DFT results

| compound | case | method | remark | shortest adsorbate–surface Cl–Ir distance [angstrom] | maximum adsorption-induced Si–Cl bond length change [angstrom] |
|---|---|---|---|---|---|
| SiMe2Cl2 adsorbed on Ir(111), with a quarter layer of O in fcc hollows (2×2) | molecularly adsorbed at 0.98 per nm² | r2SCAN+rVV10 | at best metastable, as a reacted form is lower in r2SCAN+rVV10 | 2.55 | 0.077 |